DFT results

| compound | symmetry | case | functional | remark | result |
|---|---|---|---|---|---|
| MoGe2 | Pnma | (102) surface | RPBE | - | RPBE adsorption energy of O -0.34 eV; RPBE adsorption energy of C 2.21 eV; ΔE_C* − ΔE_O* (RPBE) 2.55 eV |
| orthorhombic Ti2NbSi | Cmcm | - | RPBE | −3.21 eV on another face | RPBE adsorption energy of O -2.771 eV |